DFT results

amorphous-phase InGaZnO4, O atom (neighbours Ga at 1.89 Å (which has 4 O), Ga at 1.90 Å (5 O), In at 2.08 Å (6 O)), defect-free, melt-quenched sample 2, broadened by 1 eV, energy scale aligned to the experimental peak of ZnO | r2SCAN with half a core hole (remark: not checked against measurements; a learned potential made the glass) | cross section at the 1st of 2 maxima in the O K-edge NEXAFS spectrum: 1.27 Mb | maximum cross-section σ_max of O K-edge absorption peak 2 of 2: 0.98 Mb
amorphous In-Ga-Zn oxide (In:Ga:Zn = 5:1:6), O atom (neighbours Ga at 1.82 Å (which has 4 O), Zn at 1.90 Å (4 O), Zn at 1.95 Å (5 O)), defect-free, quenched sample 2, 1 eV broadening, energy scale calibrated to ZnO's measured peak | r2SCAN with half a core hole (remark: not checked against measurements; a learned potential made the glass) | cross section at the 1st of 2 maxima in the O K-edge NEXAFS spectrum: 0.94 Mb | maximum cross-section σ_max of O K-edge absorption peak 2 of 2: 0.99 Mb
amorphous InGaZnO_x (In/Ga/Zn molar ratio 1/3/6), O atom (neighbours Ga at 1.91 Å (which has 4 O), Zn at 1.93 Å (4 O), Zn at 2.01 Å (4 O), Zn at 2.11 Å (4 O)), defect-free, melt-quenched sample 4, broadened by 1 eV, energy scale aligned to the experimental peak of ZnO | r2SCAN with half a core hole (remark: not checked against measurements; a learned potential made the glass) | cross section at the 1st of 2 maxima in the O K-edge NEXAFS spectrum: 1.20 Mb | maximum cross-section σ_max of O K-edge absorption peak 2 of 2: 1.11 Mb
amorphous In-Ga-Zn oxide (In:Ga:Zn = 10:1:1), O atom (neighbours Ga at 1.85 Å (which has 4 O), In at 2.10 Å (6 O), In at 2.18 Å (6 O)), defect-free, quenched sample 2, 1 eV broadening, energy scale calibrated to ZnO's measured peak | LAK with a full core hole on r2SCAN geometries (remark: not checked against measurements; a learned potential made the glass) | cross section at the 1st of 4 maxima in the O K-edge NEXAFS spectrum: 0.93 Mb | maximum cross-section σ_max of O K-edge absorption peak 2 of 4: 0.91 Mb | σ_abs at the 3rd of 4 O K-edge peaks: 0.53 Mb | cross section at the 4th of 4 maxima in the O K-edge XANES: 0.34 Mb
amorphous InGaZnO_x (In/Ga/Zn molar ratio 1/1/4), O atom (neighbours Zn at 1.94 Å (which has 4 O), Zn at 1.96 Å (4 O), Zn at 1.97 Å (4 O), Zn at 2.05 Å (5 O)), defect-free, melt-quenched sample 4, broadened by 1 eV, energy scale aligned to the experimental peak of ZnO | r2SCAN with half a core hole (remark: not checked against measurements; a learned potential made the glass) | cross section at the 1st of 3 maxima in the O K-edge NEXAFS spectrum: 1.00 Mb | maximum cross-section σ_max of O K-edge absorption peak 2 of 3: 1.04 Mb | σ_abs at the 3rd of 3 O K-edge peaks: 0.57 Mb
amorphous InGaZnO_x (In/Ga/Zn molar ratio 1/1/2), O atom (of a hydroxyl; neighbours Ga at 1.94 Å (which has 4 O), Zn at 2.05 Å (4 O), Zn at 2.21 Å (5 O); H at 0.998 Å; 1.0 Å from the defect) at interstitial H (charge +1; as a hydroxyl; nearest metals Ga at 2.4 Å, Zn at 2.5 Å, Zn at 2.6 Å, Zn at 2.8 Å and Ga at 2.9 Å), broadened by 1 eV, energy scale aligned to the experimental peak of ZnO | r2SCAN with half a core hole (remark: not checked against measurements; a learned potential made the glass) | O K-edge XAS cross section at the maximum of the sole peak: 1.83 Mb
amorphous In-Ga-Zn oxide (In:Ga:Zn = 4:1:1), O atom (of a hydroxyl; neighbours Zn at 2.05 Å (which has 4 O), In at 2.16 Å (6 O), In at 2.16 Å (6 O); H at 1.015 Å; 1.01 Å from the defect) at interstitial H (charge +1; as a hydroxyl; nearest metals Zn at 2.2 Å, Zn at 2.3 Å, In at 2.7 Å, In at 2.7 Å and In at 2.8 Å), 1 eV broadening, energy scale calibrated to ZnO's measured peak | LAK with a full core hole on r2SCAN geometries (remark: not checked against measurements; a learned potential made the glass; includes a lasting rearrangement of the glass) | cross section at the 1st of 2 maxima in the O K-edge NEXAFS spectrum: 1.06 Mb | maximum cross-section σ_max of O K-edge absorption peak 2 of 2: 1.49 Mb
amorphous In-Ga-Zn oxide (In:Ga:Zn = 2:1:2), O atom (of a hydroxyl; neighbours Zn at 1.97 Å (which has 5 O), In at 2.25 Å (6 O); H at 0.983 Å; 0.98 Å from the defect) at interstitial H (charge +1; as a hydroxyl; nearest metals Ga at 2.3 Å, Zn at 2.5 Å, In at 2.5 Å, Ga at 2.6 Å and Zn at 2.9 Å), 1 eV broadening, energy scale calibrated to ZnO's measured peak | LAK with a full core hole on r2SCAN geometries (remark: not checked against measurements; a learned potential made the glass) | cross section at the 1st of 2 maxima in the O K-edge NEXAFS spectrum: 1.35 Mb | maximum cross-section σ_max of O K-edge absorption peak 2 of 2: 0.42 Mb
amorphous InGaZnO_x (In/Ga/Zn molar ratio 5/1/3), O atom (of a hydroxyl; neighbours Zn at 2.25 Å (which has 5 O), In at 2.33 Å (6 O), In at 2.48 Å (5 O); H at 0.969 Å; 0.97 Å from the defect) at interstitial H (charge +1; as a hydroxyl; nearest metals Zn at 2.6 Å, In at 2.8 Å, Zn at 2.8 Å, In at 2.9 Å and Ga at 3.0 Å), broadened by 1 eV, energy scale aligned to the experimental peak of ZnO | r2SCAN with a full core hole (remark: not checked against measurements; a learned potential made the glass; includes a lasting rearrangement of the glass) | cross section at the 1st of 3 maxima in the O K-edge NEXAFS spectrum: 1.42 Mb | maximum cross-section σ_max of O K-edge absorption peak 2 of 3: 0.77 Mb | σ_abs at the 3rd of 3 O K-edge peaks: 0.44 Mb
amorphous In-Zn oxide (In:Zn = 1:3), O atom (neighbours Zn at 1.96 Å (which has 4 O), Zn at 1.99 Å (4 O), Zn at 2.06 Å (5 O), In at 2.12 Å (5 O)), defect-free, quenched sample 2, 1 eV broadening, energy scale calibrated to ZnO's measured peak | r2SCAN with a full core hole (remark: not checked against measurements; a learned potential made the glass) | cross section at the 1st of 2 maxima in the O K-edge NEXAFS spectrum: 0.96 Mb | maximum cross-section σ_max of O K-edge absorption peak 2 of 2: 0.71 Mb
amorphous InGaZnO_x (In/Ga/Zn molar ratio 2/1/1), O atom (neighbours Ga at 1.84 Å (which has 4 O), Zn at 1.92 Å (4 O), In at 2.17 Å (6 O), In at 2.59 Å (5 O); 2.63 Å from the defect) at an O vacancy (charge 0; the missing O was bonded to 2 In and 1 Ga; nearest metals In at 1.6 Å, In at 1.8 Å, In at 2.7 Å, Ga at 2.8 Å and Ga at 3.4 Å), broadened by 1 eV, energy scale aligned to the experimental peak of ZnO | r2SCAN with half a core hole (remark: not checked against measurements; a learned potential made the glass) | cross section at the 1st of 4 maxima in the O K-edge NEXAFS spectrum: 0.94 Mb | maximum cross-section σ_max of O K-edge absorption peak 2 of 4: 1.13 Mb | σ_abs at the 3rd of 4 O K-edge peaks: 0.63 Mb | cross section at the 4th of 4 maxima in the O K-edge XANES: 0.45 Mb
amorphous In-Ga-Zn oxide (In:Ga:Zn = 3:1:1), O atom (neighbours Ga at 1.95 Å (which has 5 O), In at 2.12 Å (6 O), In at 2.18 Å (6 O), In at 2.18 Å (6 O)), defect-free, quenched sample 3, 1 eV broadening, energy scale calibrated to ZnO's measured peak | r2SCAN with a full core hole (remark: not checked against measurements; a learned potential made the glass) | cross section at the 1st of 2 maxima in the O K-edge NEXAFS spectrum: 1.26 Mb | maximum cross-section σ_max of O K-edge absorption peak 2 of 2: 0.99 Mb
amorphous InGaZnO_x (In/Ga/Zn molar ratio 1/2/1), O atom (neighbours Ga at 1.81 Å (which has 4 O), Ga at 1.92 Å (5 O), In at 2.19 Å (6 O); 1.67 Å from the defect) at an O vacancy (charge +2; the missing O was bonded to 3 Ga; nearest metals Ga at 2.0 Å, Ga at 2.1 Å, Ga at 2.2 Å, Zn at 2.7 Å and Zn at 3.1 Å), broadened by 1 eV, energy scale aligned to the experimental peak of ZnO | r2SCAN with a full core hole (remark: not checked against measurements; a learned potential made the glass) | cross section at the 1st of 3 maxima in the O K-edge NEXAFS spectrum: 1.39 Mb | maximum cross-section σ_max of O K-edge absorption peak 2 of 3: 0.64 Mb | σ_abs at the 3rd of 3 O K-edge peaks: 0.52 Mb
amorphous InGaZnO_x (In/Ga/Zn molar ratio 4/2/3), O atom (neighbours Zn at 2.04 Å (which has 4 O), In at 2.16 Å (5 O), In at 2.25 Å (5 O), In at 2.27 Å (6 O); 2.88 Å from the defect) at an O vacancy (charge 0; the missing O was bonded to 2 In and 2 Ga; nearest metals Ga at 1.5 Å, Ga at 1.9 Å, In at 2.4 Å, In at 2.5 Å and Zn at 3.5 Å), broadened by 1 eV, energy scale aligned to the experimental peak of ZnO | r2SCAN with a full core hole (remark: not checked against measurements; a learned potential made the glass; it may ionize in a larger cell) | cross section at the 1st of 2 maxima in the O K-edge NEXAFS spectrum: 1.20 Mb | maximum cross-section σ_max of O K-edge absorption peak 2 of 2: 0.64 Mb
a-In-Ga-O (cation ratio In:Ga = 1:1), O atom (neighbours Ga at 1.86 Å (which has 5 O), Ga at 1.88 Å (6 O), In at 2.07 Å (4 O); 3.52 Å from the defect) at an O vacancy (charge 0; the missing O was bonded to 1 In and 3 Ga; nearest metals In at 1.5 Å, Ga at 1.6 Å, Ga at 2.7 Å, Ga at 2.7 Å and Ga at 3.1 Å), broadened by 1 eV, energy scale aligned to the experimental peak of ZnO | r2SCAN with half a core hole (remark: not checked against measurements; a learned potential made the glass; includes a lasting rearrangement of the glass) | cross section at the 1st of 4 maxima in the O K-edge NEXAFS spectrum: 0.84 Mb | maximum cross-section σ_max of O K-edge absorption peak 2 of 4: 0.93 Mb | σ_abs at the 3rd of 4 O K-edge peaks: 0.84 Mb | cross section at the 4th of 4 maxima in the O K-edge XANES: 0.87 Mb